| Compound | Space group | Functional | Remark | Enthalpy of formation [eV atom⁻¹] |
|---|---|---|---|---|
| GaBSb₂ | R3m | SCAN | doubtful: it includes the strain energy of another functional's geometry | 0.28 |